RbAu₃S₂ (P3̄m1); HSE06 hybrid DFT; theoretical direct band gap: 2.73 eV
CaFeSbI₇ (P1̄); r2SCAN+rVV10; magnetization M: 0.40 μB/atom
LaNiMn₂O₆ (Immm); r2SCAN meta-GGA; average volume per atom: 10.6 Å^3/atom
La2MgSb4 (Pccm); r2SCAN meta-GGA; E_f: -0.97 eV atom⁻¹
Cr₇WO₁₂ (R3̄); r2SCAN+U; calculated density: 6.15 g/cm³; decomposition energy ΔEd (compound minus competing phases): 42 meV/atom
Rb₂LiAuI₆ (I4/mmm); r2SCAN+rVV10; average volume per atom: 39.6 Å^3/atom
KCoMn₂O₆ (Cmcm); r2SCAN+U; theoretical VBM–CBM gap: 2.53 eV
BaSrZr₂O₆ (Fm3̄m); r2SCAN meta-GGA; E_f: -3.56 eV atom⁻¹